compound & case & functional & remark & A_iso(⁶⁹Ga) [MHz] & dipolar hyperfine coupling T(⁶⁹Ga) (A∥ = A_iso + 2T) [MHz] \\
\hline
β-gallium sesquioxide & (Zn_Ga–Fe_Ga) defect complex, charge 0, spin 2, on the Ga site with 4 O at a mean 1.84 Å and the Ga site with 6 O at a mean 2.00 Å, about C1 symmetry, nucleus: Ga with 6 O at 1.92 to 2.06 Å, 3.07 Å from the atom with the most spin & PBEsol on HSE06 geometries & the isotropic part lacks core polarization & 12.6 & 1.41 \\
α-gallium mononitride & Pt_i center, charge +3, spin 1/2, about C1 symmetry, nucleus: Ga with 4 N at 1.89 to 1.99 Å and 1 Ga at 2.73 Å, 3.94 Å from the atom with the most spin & r2SCAN on HSE06 geometries & this charge is never the stable one; the isotropic part lacks core polarization; in a test radical the isotropic part was over 25% off the all-electron value & 16.2 & 7.50 \\
zinc-blende gallium monoarsenide & Fe_i center, charge +2, spin 2, about C3v symmetry, nucleus: Ga with 4 As at 2.43 to 2.54 Å and 1 Fe at 2.86 Å, 2.86 Å from the atom with the most spin, mean of 3 alike & HSE06 & the isotropic part lacks core polarization & 2.33 & 2.23 \\